DFT results

Mn3Ir4Ga [Pmmm] / r2SCAN / compression modulus 234 GPa
Tl2CuI2Cl2 [I4/mmm] / r2SCAN+rVV10 / local magnetic moment on Cu 0.47 μ_B / local magnetic moment on I 0.09 μ_B / local magnetic moment on Cl 0.09 μ_B
BaRuSn4 [I4/mcm] / r2SCAN / density of states at the Fermi energy 0.24 per eV per atom
NaCaTlPb [F-43m] / r2SCAN / plasmonic figure of merit −ε′/ε″ at 633 nm 3.6 / solar energy absorption of an opaque layer 17 % / fraction of daylight transmitted by a 10-nm-thick film 50 % / ⟨ε_2^inter⟩ (800–2500 nm) 112
BaMg2Au3 [Cmcm] / r2SCAN / absorptive part of the interband relative permittivity at 3 eV 6.7 / absorptive part of the interband relative permittivity at 5 eV 4.1
Sr2Ir3Zn9 [C2/c] / r2SCAN / mean Bader effective charge Q_B of Sr 1.37 e / mean Bader effective charge Q_B of Ir -1.36 e / mean Bader effective charge Q_B of Zn 0.15 e
titanium aluminide [I4_1/amd] / r2SCAN / compression modulus 120 GPa [measured: TiAl (γ, P4/mmm): bulk modulus = 110 GPa (298 K)]
Ag2Cl2F [Cc] / r2SCAN / N_4d(E_F) of Ag in states/(eV·Ag atom) 0.62 / N_3p(E_F) of Cl in states/(eV·Cl atom) 0.58 / N_2p(E_F) of F in states/(eV·F atom) 0.21
Zr6C5 [C2/m] / r2SCAN / N_4d(E_F) of Zr in states/(eV·Zr atom) 0.33 / N_2p(E_F) of C in states/(eV·C atom) 0.090
Rb3Ca2CuCl9 [C2/m] / HSE06 / calculated direct gap E_g^dir 2.72 eV
Bi6MgNb3O18 [P1] / r2SCAN / O 2p electron count per atom (filled states) 4.9 / occupied O 2p band center relative to the valence band maximum -2.59 eV
HfNbSe4 [C2/m] / r2SCAN+rVV10 / formation energy per atom -1.21 eV atom⁻¹
Ca3IrSi3 [Cmcm] / r2SCAN / N_3d(E_F) of Ca in states/(eV·Ca atom) 0.31 / N_5d(E_F) of Ir in states/(eV·Ir atom) 0.50 / N_3p(E_F) of Si in states/(eV·Si atom) 0.38
Ca2Ga5Sn [Cmcm] / r2SCAN / mean Bader effective charge Q_B of Ca 1.38 e / mean Bader effective charge Q_B of Ga -0.35 e / mean Bader effective charge Q_B of Sn -0.99 e
C5H5NOS [Pna21] / r2SCAN+rVV10 / C 2p electron count per atom (filled states) 2.7 / occupied C 2p band center relative to the valence band maximum -4.82 eV / H 1s electron count per atom (filled states) 0.7 / occupied H 1s band center relative to the valence band maximum -5.10 eV / O 2p electron count per atom (filled states) 4.6 / occupied O 2p band center relative to the valence band maximum -3.05 eV
MgRu2Al3 [P4/mmm] / r2SCAN / unscreened free-carrier plasma energy ħω_p 4.36 eV / smallest principal value of unscreened ħω_p 3.46 eV / energy of the lowest-lying plasmon 19.52 eV / solar energy absorption of an opaque layer 50 % / fraction of daylight transmitted by a 10-nm-thick film 23 % / spectral width of the hyperbolic regime 0.04 eV
Zr3ZnGa3 [C2/m] / r2SCAN / real relative permittivity (n² − k²) at 633 nm 2.3 / dielectric loss factor ε″ at 633 nm wavelength 17
Cr2MnFeN [P4/mmm] / r2SCAN / Fe–N nearest-neighbor distance 1.93 Å / Cr–N nearest-neighbor distance 1.94 Å / Cr–Mn nearest-neighbor distance 2.73 Å
C3H8AgN5S3 [C2/c] / r2SCAN+rVV10 / mean Bader basin volume V_Bader of Ag 21.7 Å³ / mean Bader basin volume V_Bader of C 7.8 Å³ / mean Bader basin volume V_Bader of N 17.3 Å³ / mean Bader basin volume V_Bader of H 3.0 Å³ / mean Bader basin volume V_Bader of S 26.1 Å³
Fe2CuGa [P4/mmm] / r2SCAN / mean Bader basin volume V_Bader of Fe 11.7 Å³ / mean Bader basin volume V_Bader of Cu 12.3 Å³ / mean Bader basin volume V_Bader of Ga 13.0 Å³
SrMnGe2 [P2_1/m] / r2SCAN / second-order elastic constant C44 42.1 GPa / second-order elastic constant C55 27.4 GPa / second-order elastic constant C66 21.0 GPa / second-order elastic constant C15 -8.5 GPa / second-order elastic constant C25 15.4 GPa / second-order elastic constant C35 -1.1 GPa
Ra2GdPaO6 [Fm-3m] / r2SCAN / local magnetic moment on Gd 6.84 μ_B
MgVB4 [P6/mmm] / r2SCAN / absorptive part of the interband relative permittivity at 0.5 eV 41 / absorptive part of the interband relative permittivity at 0.75 eV 20 / absorptive part of the interband relative permittivity at 1 eV 17 / absorptive part of the interband relative permittivity at 1.25 eV 19 / absorptive part of the interband relative permittivity at 1.5 eV 21 / absorptive part of the interband relative permittivity at 2 eV 12
chromium(II) chloride [P2_1/c] / r2SCAN+U / formation energy per atom -1.35 eV atom⁻¹ [measured: CrCl2 (Pnnm): formation enthalpy = -395 kJ/mol (standard enthalpy)]